DFT results

When Pd2As2O7 (C2/c) is calculated with r²SCAN shifted to the HSE06 gap, the refractive index n (λ → ∞) is 2.08, the high-frequency dielectric constant is 4.31, the refractive index at 589 nm is 2.19, the long-wavelength birefringence is 0.176, the birefringence (λ = 589 nm) is 0.232 and the Abbe value is 9.6. We ran r²SCAN+rVV10 shifted to the HSE06 gap on POCl₃ (Pnma) and found that its refractive index n (λ → ∞) is 1.69, its high-frequency dielectric constant is 2.87, its refractive index at 589 nm is 1.71, its long-wavelength birefringence is 0.051, its birefringence (λ = 589 nm) is 0.056 and its Abbe value is 48. When SrCaPI (R3m) is calculated with r²SCAN+rVV10 shifted to the HSE06 gap, the refractive index n (λ → ∞) is 2.32, the high-frequency dielectric constant is 5.39, the refractive index at 589 nm is 2.54, the long-wavelength birefringence is 0.000, the birefringence (λ = 589 nm) is 0.040 and the energy at which direct absorption first reaches 1 per micrometre is 2.54 eV. We ran r²SCAN+rVV10 shifted to the HSE06 gap on Sr₃AsP (C2/c) and found that its refractive index n (λ → ∞) is 2.61, its high-frequency dielectric constant is 6.81, its refractive index at 589 nm is 3.21, its long-wavelength birefringence is 0.054, its birefringence (λ = 589 nm) is 0.251 and its energy at which direct absorption first reaches 1 per micrometre is 1.74 eV.